Simulation summary

formula, system, theory, remark, "isotropic hyperfine constant a_iso for C-13 on the atom carrying the most spin, charge state -1 [MHz]"
"substitutional carbon defect (C_Si) near the SiO₂-on-SiC interface (4H polytype, (11-20) plane)", "2.1 Å into the amorphous SiO2 from interface 2, at a site bonded to 4 O", HSE06, one site in one model; involves a charge that breaks a bond of the interface's own; this method missed its lab check, 65.7